In experiments on SiO2 (amorphous, fused silica), the band gap is 9.0 eV (298 K). hybrid DFT (HSE06) gives alpha-cristobalite SiO2 (P41212, No. 92) a calculated VBM–CBM gap of 7.42 eV.